DFT results

formula & space group & functional & result & observed \\
\hline
TlSrF$_{4}$ & P4/mmm & PBE & ρ 6.06 g/cm3; formation energy ΔE$_{cp}$ relative to the most competing phases 48 meV/atom; cohesive energy per atom 4.17 eV per atom; total density of states (TDOS) at E$_{F}$ 0.36 per eV per atom & - \\
Li2MnO3 & Cmc21 & r2SCAN+U & ρ 3.91 g/cm3; formation energy ΔE$_{cp}$ relative to the most competing phases 31 meV/atom & Li2MnO3 (monoclinic, C2/m): density = 3.9 g/cm³ \\
CrZnP & Pnma & r2SCAN & enthalpy of formation -0.10 eV per atom & - \\
ZrS$_{2}$ & P4$_{2}$/nmc & optB86b-vdW & enthalpy of formation -1.26 eV per atom & ZrS2 (trigonal, P-3m1): formation enthalpy = -569 kJ/mol \\